Computed values

## bare Ru(0001), tricarbonyl(trimethylenemethane)ruthenium adsorbed on a full inhibitor layer of diethyl disulfide (bound by Et2S2 → 2 C2H5S*; 2.5 per nm²), 1.57 nm² cell, gas at 10 Pa
transition-state theory on optB88-vdW//r2SCAN+rVV10 results
remark: not checked against measurements; with estimated vibrations
log10 of the equilibrium fractional coverage by the intact molecule, ignoring reactions (250 °C): -9.6

## amorphous SiO2 with 4.1 OH per nm², carrying the product of O-H* + Ru(acac)2(CO)2 → O-Ru(acac)(CO)2* + Hacac, H2 adsorbed, 1.45 nm² cell, gas at 10 Pa
transition-state theory on rev-vdW-DF2//r2SCAN+rVV10 results
remark: not checked against measurements; one patch of a glass that a learned potential made; the precursor's own reaction is doubtful; the slab has a lower form
log10 of the equilibrium fractional coverage by the intact molecule, ignoring reactions (250 °C): -4.9

## clean TiN(100) surface, Mo(CO)6 adsorbed on a full inhibitor layer of ethanethiol (bound by EtSH → C2H5S* + ½ H2; 5.0 per nm²), less one molecule per cell,, cell footprint 1.78 nm², gas pressure set to 10 Pa
transition-state theory on rev-vdW-DF2//r2SCAN+rVV10 results
remark: not checked against measurements; with estimated vibrations
log10 of the equilibrium fractional coverage by the intact molecule, ignoring reactions (250 °C): -10.8

## bare copper(111), trichloro(cyclopentadienyl)hafnium adsorbed on a full inhibitor layer of acetic acid (bound by AcOH → C2H3O2* + ½ H2; 6.7 per nm²), less one molecule per cell,, cell footprint 1.48 nm², gas pressure set to 10 Pa
transition-state theory on r2SCAN+rVV10 results
remark: not checked against measurements; the adsorbed precursor has a lower state, perhaps behind a barrier; with estimated vibrations
log10 of the equilibrium fractional coverage by the intact molecule, ignoring reactions (250 °C): -10.0

## amorphous HfO2 with 6.7 OH per nm², HfI4 adsorbed on a full inhibitor layer of (dimethylamino)trimethylsilane (bound by SiMe3(NMe2) + H* → SiC3H9* + C2H7N; 2.5 per nm²), 1.19 nm² cell, gas at 10 Pa
transition-state theory on ωB97M-V//r2SCAN+rVV10 results
remark: not checked against measurements; one patch of a glass that a learned potential made; with estimated vibrations
log10 of the equilibrium fractional coverage by the intact molecule, ignoring reactions (250 °C): -0.4

## bare W(110), MoOCl4 adsorbed on a full inhibitor layer of butanethiol (bound by BuSH → C4H9S* + ½ H2; 6.1 per nm²), 1.48 nm² cell, gas at 10 Pa
transition-state theory on optB88-vdW//r2SCAN+rVV10 results
remark: not checked against measurements; each molecule is taken to wait as the bound ion; the adsorbed precursor is ionized, so this holds only at about one per cell; with estimated vibrations
log10 of the equilibrium fractional coverage by the intact molecule, ignoring reactions (400 °C): -0.6

## β-Si3N4(0001) with 6.0 OH and 6.0 NH per nm², carrying the product of O-H* + Mo(MeCp)(CO)2(NO) → O-Mo(CO)2(NO)* + MeCpH, H2 adsorbed, cell footprint 1.50 nm², gas pressure set to 10 Pa
transition-state theory on ωB97M-V//r2SCAN+rVV10 results
remark: not checked against measurements; the precursor's own reaction is doubtful; the slab has a lower form
log10 of the equilibrium fractional coverage by the intact molecule, ignoring reactions (250 °C): -7.9